Computed values

In3AlP4 (I-42m), temperature: 300
functional: DFT (r2SCAN)
κL along c at 300 K (r2SCAN-BTE): 33.72 W/(m K)
relative increase in r²SCAN κ_lat at T = 300 K on removing phonon-isotope scattering: 0.54 %